{"formula": "V2Nb2CN3", "sg": "Pmm2", "xc": "DFT-PBEsol", "E_f [eV atom⁻¹]": -1.01}
{"formula": "Ba2ZnWO6", "sg": "Fm-3m", "xc": "DFT-r2SCAN", "E_f [eV atom⁻¹]": -2.70}
{"formula": "Hg3CdSeTe3", "sg": "Pmm2", "xc": "r²SCAN+SOC", "E_f [eV atom⁻¹]": -0.31}
{"formula": "TaSi4C4Sn", "sg": "P3m1, no. 156", "xc": "r²SCAN-L", "E_f [eV atom⁻¹]": 0.15}